When triclinic C10H14O4Pd in P-1 is calculated with LDA (remark: doubtful), the electron effective mass m* is 5.80 m₀.
When monoclinic TaW2S4Se2 in Cm is calculated with r2SCAN+D3(BJ), the DOS near EF (about ±0.2 eV) is 0.334 states/eV per atom.
When orthorhombic SrCa2MoN4 in Pmn2_1 (external pressure of 8 GPa) is calculated with PBEsol, the electron effective mass m* is 1.28 m₀.
We ran PBEsol on orthorhombic CuAlSSe in I2_12_12_1 (under biaxial strain of +3% in the (010) plane, other dimensions fixed) and found that its direction-averaged in-plane stress σip (positive for tension) is 4.613 GPa.